Q: What does PW91 give for a neutral Ge vacancy in GeSi6Sn in P-42m (32 atoms per supercell, pure elements as reference) (remark: doubtful: it includes the strain energy of another functional's geometry)?
A: The E_f is 2.23 eV.

Q: What does PBEsol give for a neutral O vacancy (3-fold site) in baddeleyite (zirconia) (in the zirconium-rich limit, using a cell of 24 atoms) (remark: doubtful: it includes the strain energy of another functional's geometry)?
A: The E_f is 1.04 eV.

Q: What does PBEsol give for a neutral O vacancy (site 5 of 6) in Ga3AlO6 in Cm (30-atom cell, from the pure elements)?
A: The E_f is 4.37 eV.

Task: estimate the PBEsol result for a neutral Mo vacancy (site 2 of 2) in MoP (molybdenum phosphide) in P63/mmc (in the molybdenum-rich limit, using a cell of 32 atoms).
Answer: E_f 1.75 eV

Task: estimate the PBE result for a neutral Ni interstitial in Cs2Ni3Se4 in Fmmm (36-atom cell, from the pure elements).
Answer: E_f 1.72 eV

Task: estimate the MACE-MPA-0 (machine-learned potential) result for a neutral O vacancy (2-fold site) in a sheet of H4MgO4Zn (20 atoms per supercell, pure elements as reference).
Answer: E_f 4.08 eV

Q: What does r²SCAN give for a neutral Cu vacancy in CuAlTi2O6 in R3 (40-atom cell, from the pure elements) (remark: doubtful: it includes the strain energy of another functional's geometry)?
A: The E_f is -0.29 eV.

Q: What does MACE-MPA-0 (machine-learned potential) give for a neutral Ga-on-Al antisite in Ga3AlP2As2 in R3m (32-atom cell, from the pure elements)?
A: The E_f is 0.24 eV.

Q: What does PBE give for a neutral Ti vacancy (site 2 of 2) in HfO8Ti2Zr in I-4 (24 atoms per supercell, pure elements as reference)?
A: The E_f is 14.72 eV.

Task: estimate the PBE result for a neutral Si self-interstitial in GeSi in P3m1 (in the silicon-rich limit, using a cell of 36 atoms) (remark: doubtful).
Answer: E_f 2.81 eV

Q: What does PET-OMat-S+D3(BJ) (machine-learned potential) give for a neutral Sb vacancy in InSb (indium antimonide) (in the antimony-rich limit, using a cell of 32 atoms)?
A: The E_f is 2.08 eV.

Q: What does PBEsol give for a neutral S vacancy in HfO3SZr in Pmm2 (24 atoms per supercell, pure elements as reference)?
A: The E_f is 4.12 eV.

Task: estimate the MACE-MPA-0 (machine-learned potential) result for a neutral O vacancy (next to 4 Mg and 2 Zn) in MgO2Zn in P4/mmm (32 atoms per supercell, pure elements as reference).
Answer: E_f 6.14 eV

Task: estimate the PBE result for a neutral Ti vacancy (next to 3 C and 3 N) in CNTi2 in P-1 (32 atoms per supercell, pure elements as reference) (remark: doubtful: it includes the strain energy of another functional's geometry).
Answer: E_f 5.56 eV

Task: estimate the LDA result for a neutral Sb vacancy (site 2 of 2) in PbSb4Te7 in P-3m1 (36-atom cell, from the pure elements).
Answer: E_f 1.72 eV

Q: What does PBEsol give for a neutral P vacancy in NbP in I41md (36-atom cell, P-rich) (remark: doubtful)?
A: The E_f is 4.32 eV.